r2SCAN+rVV10 run on anti-Th3P4-type La₄Sb₃ finished: crystal density = 6.75 g/cm3, decomposition energy ΔEd (compound minus competing phases) = -2 meV atom⁻¹, cohesion energy = 4.95 eV/atom, density of states at the Fermi level = 1.14 per eV per atom
r2SCAN+rVV10 run on Na₄Al₃BS₈ (space group P4̄) finished: E_form = -1.3 eV/atom
r2SCAN run on YAgS₂ (space group R3̄m) finished: crystal density = 5.05 g/cm3, decomposition energy ΔEd (compound minus competing phases) = 35 meV atom⁻¹, cohesion energy = 4.76 eV/atom
PBEsol run on AuSn₂Sb₇ (space group R3m) finished: mean atomic volume = 27 A^3/atom
r2SCAN+rVV10 run on thallium tellurite (Tl₂TeO₃) (space group Cm) finished: computed VBM–CBM gap = 2.5 eV
r2SCAN run on Ba₂IrNbO₆ (space group P4/mmm) finished: ε_inf = 7.08, lowest optical phonon frequency ω_opt(Γ) = -195 cm⁻¹, highest Γ-point phonon frequency including LO–TO splitting = 773 cm⁻¹, largest principal Born effective charge of Nb = 9.28 e, maximum principal refractive index n_max = 2.78
r2SCAN+rVV10 run on Ba₃Mn₂Cd₄Sb₆ (space group P3̄m1) (remark: or more) finished: electron effective mass in the heaviest direction = 50 m0
r2SCAN+rVV10 run on ThAsBr (space group Pmmn) finished: computed difference between the minimum direct gap and the fundamental band gap of the freestanding monolayer = 0.27 eV, isolated-layer ionization energy IE (work function if metallic) = 5.24 eV, work function difference ΔΦ between the two faces of a free-standing layer = 0.00 eV, computed band gap increase from bulk to freestanding monolayer = 0.05 eV, net magnetic moment per unit area of a freestanding monolayer = 0 μB per nm²
r2SCAN+rVV10 run on T-lanthanum cuprate (space group I4/mmm) finished: computed VBM–CBM gap = 0.9 eV
r2SCAN run on BaBe2(PO4)2 (space group P-3) finished: ε_inf = 2.55, lowest optical phonon frequency ω_opt(Γ) = 55 cm⁻¹, highest Γ-point phonon frequency including LO–TO splitting = 1389 cm⁻¹
r2SCAN run on Ba₃Ni₄P₄H₂ (space group P4/mmm) finished: mean atomic volume = 18 A^3/atom
rev-vdW-DF2 run on Li2ZrBr6 (space group P-31m) finished: mean atomic volume = 27 A^3/atom
r2SCAN run on ZrTi3H4 (space group Cmmm) finished: highest zone-centre vibrational wavenumber excluding the longitudinal-optical (LO) shift = 1405 cm⁻¹, min. optical phonon freq. = 156 cm⁻¹, frequency of H vibrating in phase with its periodic images = 1296 cm⁻¹
r2SCAN+rVV10 run on K4MgSb2 (space group R-3m) finished: net magnetic moment μ = 0.0 μB per atom
r2SCAN run on SrCaTl₁₆ (space group P4/mmm) finished: computed VBM–CBM gap = 0.0 eV
r2SCAN run on NaAgO (space group Cmme) finished: electron density-of-states effective mass = 1.177 m0, effective electron mass mn* in the direction of lowest mass = 0.572 m0, electron effective mass in the heaviest direction = 1.651 m0, energy separation to the next conduction band at the CBM = 1.62 eV, hole density-of-states effective mass = 1.044 m0, hole effective mass in the lightest direction = 0.357 m0
rev-vdW-DF2 run on CaPbSe₂ (space group R3̄m) finished: net magnetic moment μ = 0.0 μB per atom
isotropic Eliashberg theory in PBEsol run on PdAl₂ (space group Fm3̄m) finished: superconducting transition temperature from isotropic Eliashberg theory = 0.2 K
r2SCAN run on CaAl2Se4 (space group P4/nbm) finished: mean atomic volume = 25 A^3/atom
PET-MAD, anharmonic (SCPH), on a structure that the potential relaxed and DFT didn't run on GaAl₃O₆ (space group R3), temperature: 300 finished: static frequency of the softest supercell mode at 300 K from SCPH with an MLIP = 126 cm⁻¹, lowest cell-doubling ω_static (SCPH, 300 K, MLIP) = 160 cm⁻¹, static frequency of the lowest Γ-point optical phonon, if polar, at 300 K from SCPH with a machine-learned potential = 220 cm⁻¹, SCPH anharmonicity score at 300 K computed with a machine-learned interatomic potential = 0.19, F_vib(300 K, SCPH, MLIP) = 72.3 meV atom⁻¹, dynamical stabilization temperature (SCPH, machine-learned potential) = 0.0 K
r2SCAN+rVV10 run on LiTiCoSi (space group F4̄3m) finished: net magnetic moment μ = 0.0 μB per atom
Boltzmann equation in PET-OMat, on a structure that the potential relaxed and DFT didn't run on Ba₃UO₆ (space group R3̄), temperature: 300 finished: fractional contribution of the wave-like channel to κph at T = 300 K from the BTE using a machine-learning potential (MLP) = 10 %, relative weight of the four-phonon channel in the scattering of phonons that carry heat, from MLIP-based Boltzmann transport at 300 K = 5 %, thermal-conductivity-weighted median phonon mean free path at 300 K from the BTE with a machine-learning interatomic potential = 52.2 nm
r2SCAN run on CsBi3O5 (space group R3m) finished: mean atomic volume = 32 A^3/atom
PBEsol run on CaIrSi₂ (space group Cmcm) finished: logarithmically averaged phonon energy ħω_log = 11.8 meV, London magnetic penetration depth of the defect-free crystal = 49 nm, ξ_clean = 193 nm, superconducting gap anisotropy on the Fermi surface = 63 %, twice the first moment of the Eliashberg function α²F(ω) = 293 meV²